| Formula | Space group | Functional | Result |
|---|---|---|---|
| La5Th3Ti4N14 | #99 | r²SCAN | bulk modulus 170 GPa |
| Sc4Ge5Cl | #63 | r²SCAN+rVV10 | net magnetization 0.00 μB/atom |
| Cs2Cu4Te9 | #146 | r²SCAN+rVV10 | net magnetization 0.00 μB/atom |
| Ta12W4InSe7 | #99 | r²SCAN+rVV10 | heat of formation -0.38 eV/atom |